DFT results

the gas-phase abstraction W((CH3)3CN)2(N(CH3)2)2 + CH3 → W((CH3)3CN)2(CH3NCH2)(N(CH3)2) + CH4 was studied in ωB97X-D3(BJ), where its Hirshfeld charge on the W in the first product equals 0.65 e, its C-H distance (new bond in the second product) equals 1.10 Å, its C-H Mayer bond order (new bond in the second product) equals 1.00 and its Hirshfeld charge on the C in the second product equals -0.17 e.